According to r2SCAN+rVV10, the (001) surface of Y4BiS2 (Cmcm) has a work function φ of 3.37 eV.
According to hybrid DFT (HSE06), Ba4CaZnSe2O12 (R-3m) has a magnetic moment of 0.00 Bohr magnetons per atom.